Calculations on the band of the rock of CH3 bonded to Si (mixed with the symmetric Si-O stretch of O bonded to two Si; the highest in wavenumber of 3 such; 2 modes per cell) at the reacting site after the step O-H* + O-SiMe2(NMe2)* → (O)2SiMe2* + HNMe2 (earlier: SiMe2(NMe2)2 binds at O-H and loses NMe2 as HNMe2) on a-SiO2 (4.1 OH/nm²) (computational cell 1.5 nm² in area) with rev-vdW-DF2 (remark: such values missed their lab check in r2SCAN+rVV10; one small patch, and a learned potential made the glass; the product may have lower forms) yield a harmonic wavenumber (intensity-weighted mean) of 850 cm-1.
Calculations on the band of the bend of OH bonded to Ga and In (the higher in wavenumber of 2 such; one mode per cell) at the reacting site before the step O-H* + Si2Cl6 → O-Si(SiCl3)Cl2* + HCl (SiCl3 = trichlorosilyl) on a-InGaZnO4 (6.9 OH/nm²) (computational cell 1.2 nm² in area) with DFT (PBEsol) (remark: such values missed their lab check in r2SCAN+rVV10; one small patch, and a learned potential made the glass) yield a harmonic wavenumber of 922 cm-1.
Calculations on the Mn_Ga–Si_Ga center in GaN (charge 0, Cs symmetry, local vibrational mode: the 2nd highest of 8) with DFT (r2SCAN) (remark: may lie within the host's longitudinal optical band) yield a harmonic wavenumber of 773 cm-1, a harmonic wavenumber (³⁰Si in place of ²⁸Si at the defect's Si) of 768 cm-1 and a harmonic wavenumber (¹⁵N in place of ¹⁴N at an N 1.78 Å from the defect's Si) of 771 cm-1.
With r2SCAN+rVV10, we obtain for the band of the Al-O stretch of O bonded to Al and two Hf (mixed with the skeletal bend at Hf bonded to six O; one mode per cell) at the reacting site after the step O-H* + AlEt3 → O-AlEt2* + C2H6 on hydroxylated (-111) face of monoclinic-phase HfO2 with singly coordinated OH at 2.3 nm⁻² and bridging OH at 2.3 nm⁻² (computational cell 1.3 nm² in area) (remark: such values missed their lab check in r2SCAN+rVV10; the product may have lower forms) a harmonic wavenumber of 766 cm-1 and a harmonic wavenumber with D in place of H of 776 cm-1.
With rev-vdW-DF2, we obtain for the band of the rock of NH2 bonded to Si (one mode per cell) at the reacting site after the step N-H* + SiMe3Cl → N-SiMe3* + HCl on β-Si3N4(0001) with NH2 and NH coverages of 6.0 and 6.0 nm⁻² (computational cell 1.5 nm² in area) (remark: such values missed their lab check in r2SCAN+rVV10; the product may have lower forms) a harmonic wavenumber of 865 cm-1.
Calculations on the band of the C-H stretch of CH3 bonded to three Mo (the 2nd highest in wavenumber of 3 such; one mode per cell) at the reacting site after the step InMe3 → InMe2* + Me* on Mo(110) with no preadsorbed species (computational cell 1.1 nm² in area) with r2SCAN+rVV10 (remark: such values missed their lab check in r2SCAN+rVV10; the product may have lower forms) yield a harmonic wavenumber of 2764 cm-1, an anharmonic wavenumber (Morse estimate) of 2621 cm-1 and a harmonic wavenumber with D in place of H of 2024 cm-1.
Calculations on the band of the O-H stretch of OH bonded to Hf and Si (2 modes per cell) at the reacting site after the step O-H* + HfCl4 → O-HfCl3* + HCl on fully OH-passivated Si(111) (one group on each first-layer atom) (computational cell 1.2 nm² in area) with r2SCAN+rVV10 (remark: an idealized termination; the product may have lower forms) yield a harmonic wavenumber (intensity-weighted mean) of 3677 cm-1, an anharmonic wavenumber (Morse estimate) of 3485 cm-1 and a harmonic wavenumber with D in place of H of 2676 cm-1.
Calculations on the band of the C-C stretch of CH3 bonded to C (the 3rd highest in wavenumber of 4 such; one mode per cell) at the reacting site after the step SiH3(NiPr2) → SiH3* + NiPr2* on Ru(0001) with no preadsorbed species (computational cell 1.0 nm² in area) with rev-vdW-DF2 (remark: such values missed their lab check in r2SCAN+rVV10; the product may have lower forms) yield a harmonic wavenumber of 823 cm-1.